Calculated properties

* (11$\bar{2}$0)-oriented ordered AlP$_{0.5}$As$_{0.5}$ surface [P3m1, #156], 9.8 Å thick film: PBE CBM depth below vacuum 4.0 eV
* (11$\bar{2}$0)-oriented ordered Sn$_{0.5}$Ge$_{0.5}$ surface [R$\bar{3}$m, #166], hydrogen-terminated film, 8.8 Å thick: BLYP CBM depth below vacuum 4.2 eV
* Sn2SSe3 [P21/m], sheet, 1 layer: r²SCAN (remark: doubtful) CBM depth below vacuum 5.3 eV
* KH [Fm-3m], (110) surface, 11.9 Å film: vdW-DF-C09 CBM depth below vacuum 0.4 eV
* BiSbS3 [Cm], sheet, 2 layers: PBEsol+D3 (remark: doubtful) CBM depth below vacuum 5.0 eV
* rutile GeO2 [P42/mnm], (100) surface, 11.2 Å film: r²SCAN CBM depth below vacuum 6.5 eV
* Mg2BrCl3, sheet: PBEsol CBM depth below vacuum 3.0 eV
* ordered W$_{0.5}$Mo$_{0.5}$O$_{3}$ [Pm, #6], free-standing 2D crystal, 2-layer stack: PBE (remark: doubtful) CBM depth below vacuum 8.2 eV
* MoO$_{2}$Br$_{2}$, free-standing 2D crystal: r²SCAN CBM depth below vacuum 5.6 eV
* (010)-oriented Ag$_{2}$GeS$_{3}$ surface [Cmc2$_{1}$, #36], 3.5 Å thick film: PBE CBM depth below vacuum 3.9 eV
* Bi2Sb2S3Te3, sheet: HSE06@PBE (remark: doubtful) CBM depth below vacuum 4.9 eV
* (11$\bar{2}$0)-oriented ordered CdS$_{0.5}$Se$_{0.5}$ surface [R$\bar{3}$m, #166], 4.0 Å thick film: r²SCAN CBM depth below vacuum 4.2 eV
* (010)-oriented Mg$_{2}$ZnO$_{3}$ surface [Immm, #71], 8.5 Å thick film: LDA CBM depth below vacuum 2.9 eV
* MgZn3O4 [P3m1], (11-20) surface, 6.6 Å film: HSE06@PBE CBM depth below vacuum 3.9 eV
* WO2 [R3m], sheet, 1 layer: LDA CBM depth below vacuum 5.4 eV
* (010)-oriented PbCd$_{4}$S$_{5}$ surface [C2/m, #12], 3.9 Å thick film: PBE0@PBE CBM depth below vacuum 3.1 eV
* (100)-oriented tetragonal ZrO$_{2}$ surface, 5.4 Å thick film: HSE06@PBE CBM depth below vacuum 1.5 eV [experiment: ZrO2 (phase not stated): electron affinity 2.5 eV]
* MgCd4Se5 [I-4m2], (100) surface, 4.3 Å film: PBEsol CBM depth below vacuum 3.8 eV
* ordered WSe$_{1.5}$Te$_{0.5}$ [C2/m, #12], free-standing 2D crystal, 1-layer: PBE+D3(BJ) (remark: doubtful) CBM depth below vacuum 3.7 eV
* Ga2InP2As [Imm2], (010) surface, 18.0 Å film: PBE CBM depth below vacuum 4.4 eV
* (110)-oriented B1 AlN surface, 7.2 Å thick film: PBE CBM depth below vacuum 3.7 eV [experiment: AlN (phase not stated): electron affinity 1.9 eV (clean surface, approximate)]
* (11$\bar{2}$0)-oriented CuPt-ordered Ga$_{0.5}$Al$_{0.5}$As surface, 4.0 Å thick film: PBEsol CBM depth below vacuum 3.8 eV
* Bi2Sb2SeTe5, sheet: PBEsol CBM depth below vacuum 4.5 eV
* (100)-oriented rutile SnO$_{2}$ surface, 11.9 Å thick film: PW91 CBM depth below vacuum 6.5 eV [experiment: SnO2 (P42/mnm): electron affinity 4.9 eV]
* (100)-oriented ordered InP$_{0.8}$As$_{0.2}$ surface [Imm2, #44], 8.5 Å thick film: RPBE CBM depth below vacuum 3.6 eV
* (11$\bar{2}$0)-oriented ordered Mg$_{0.5}$Cd$_{0.5}$Se surface [P3m1, #156], 6.4 Å thick film: LDA CBM depth below vacuum 3.9 eV
* (001)-oriented CsI$_{3}$ surface [Pnma, #62], 10.5 Å thick film: HSE06 CBM depth below vacuum 3.9 eV
* (100)-oriented ordered Sn$_{0.5}$Si$_{0.5}$O$_{2}$ surface [P$\bar{4}$2$_{1}$m, #113], 9.1 Å thick film: PBE CBM depth below vacuum 5.5 eV
* BeTe [F-43m], (110) surface, 11.9 Å film: PBEsol CBM depth below vacuum 3.7 eV
* (100)-oriented BCT-ZnO surface, 11.2 Å thick film: PBE CBM depth below vacuum 4.7 eV [experiment: ZnO (P63mc): electron affinity 4.2 eV (approximate value)]
* (110)-oriented ordered Ge$_{0.5}$Si$_{0.5}$O$_{2}$ surface [I4$_{1}$md, #109], 4.4 Å thick film: PBE CBM depth below vacuum 5.6 eV
* InGaS3 [R32], (10-10) surface, 3.7 Å film: PBEsol CBM depth below vacuum 4.4 eV